Calculated properties

According to LAK on r2SCAN geometries, an O atom (bonded to 2 Ga; to 1 In and 2 Ga without the defect; 3.52 Å from the defect) at an O vacancy (charge 0; the missing O was bonded to 2 In and 1 Ga; nearest metals Ga at 1.9 Å, In at 1.9 Å, In at 2.4 Å, Zn at 3.3 Å and Zn at 3.4 Å) in low-density amorphous InGaZnO$_{4}$ (4.75 g/cm³) (remark: such values missed their lab check; a learned potential made the glass; the structure isn't a minimum in HSE06) has a NQCC C_Q for ¹⁷O of -4.18 MHz.